{"formula": "Hg6SSe2Te3", "sg": "No. 25", "case": "fixed Cd6SSe2Te3 cell", "xc": "Stillinger-Weber (force field)", "bulk elastic modulus [GPa]": 48}
{"formula": "ZrPo", "sg": "No. 194", "xc": "HSE06", "calculated energy band gap [eV]": 0.00}
{"formula": "Pd6CuAuIn2", "sg": "P-1", "xc": "r²SCAN", "near-Fermi-level density of states (DOS, window half-width ≈ 0.4 eV) [states/eV per atom]": 0.375}
{"formula": "Cu2MnSiSSe3", "sg": "No. 8", "case": "fixed Cu2CdSiSSe3 cell", "xc": "PBEsol+DMFT", "maximum dynamically screened moment of a d shell in the paramagnetic state [μ_B]": 4.819, "largest unscreened (instantaneous) d-shell local moment [μ_B]": 4.839}